Computed values

## Ba1 O6 Pt2 Sr1 (#157)
r²SCAN results
shear modulus: 39 GPa
Young's modulus: 100 GPa

## As16 Ca7 Mn16 Si1 (#8)
r²SCAN results
shear modulus: 37 GPa
Young's modulus: 91 GPa

## Ni2AsTe (P-6m2)
r²SCAN results
shear modulus: 39 GPa
Young's modulus: 107 GPa

## NiV2O6 (nickel(II) metavanadate) (#2)
r2SCAN+U results
shear modulus: 61 GPa
Young's modulus: 154 GPa

## Fe2 Hg2 Ti3 (#139)
r²SCAN results
shear modulus: 36 GPa
Young's modulus: 98 GPa

## Te1 Th3 (#129)
r²SCAN results
shear modulus: 23 GPa
Young's modulus: 62 GPa

## Au1 In3 O6 (#2)
r²SCAN results
shear modulus: 62 GPa
Young's modulus: 166 GPa

## ThSi (thorium monosilicide) (#63)
r²SCAN results
shear modulus: 31 GPa
Young's modulus: 85 GPa

## Cr2Hf2VReO16 (P-1)
r2SCAN+rVV10 results
shear modulus: 20 GPa
Young's modulus: 50 GPa

## C1 Hf2 (#166)
r²SCAN results
shear modulus: 57 GPa
Young's modulus: 150 GPa

## HgZn3Ga4As4Te4 (Pm)
r2SCAN+rVV10 results
shear modulus: 32 GPa
Young's modulus: 80 GPa

## Al3 Ca1 Hf1 O12 Sc1 Y2 (#73)
r²SCAN results
shear modulus: 88 GPa
Young's modulus: 223 GPa

## La1 Pd3 Si1 (#129)
r²SCAN results
shear modulus: 46 GPa
Young's modulus: 123 GPa

## half-Heusler NiZnSb
r²SCAN results
shear modulus: 43 GPa
Young's modulus: 114 GPa

## SrZrSe3 (Pnma)
r²SCAN results
shear modulus: 33 GPa
Young's modulus: 84 GPa

## Cs8 In2 Na2 O1 S7 (#1)
r2SCAN+rVV10 results
shear modulus: 6 GPa
Young's modulus: 18 GPa